Compound  System  Method  Remark  1σ spread of the O K-edge absorption centroid over 32 sites [eV]  O K-edge XAS centroid (528–548 eV, 1 eV broadening, calibrated to the measured ZnO peak, averaged over the 7 O sites bonded to 2 Ga) [eV]  Center of gravity of the O K-edge absorption between 528 and 548 eV, averaged over the 6 sites with 1 Ga and 1 Zn nearest neighbors (1 eV broadening, calibrated against the experimental ZnO peak) [eV]  Center of gravity of the O K-edge absorption between 528 and 548 eV, averaged over the 6 sites with 1 In and 1 Ga nearest neighbors (1 eV broadening, calibrated against the experimental ZnO peak) [eV]  Center of gravity of the O K-edge absorption between 528 and 548 eV, averaged over the 3 sites with 1 In and 2 Ga nearest neighbors (1 eV broadening, calibrated against the experimental ZnO peak) [eV]  4-site mean of the normalised first moment M_1/M_0 of the O K-edge XAS for absorbers bonded to 1 In, 1 Ga and 1 Zn (528–548 eV integration window, 1 eV broadening, calibrated against the measured ZnO peak) [eV]
amorphous multicomponent oxide with In, Ga and Zn cations in a mole ratio of 1:4:1  hydroxyl's O at interstitial H (charge +1)  r²SCAN with a full core hole  such values missed their lab check; a learned potential made the glass; some sites include a lasting rearrangement of the glass  0.30  539.61  539.60  539.44  539.65  539.52